compound; symmetry; theory; magnitude of d33 along [001] [pC/N]
Na3AsS3; P213; r2SCAN+rVV10, for one domain at 0 K; 0.0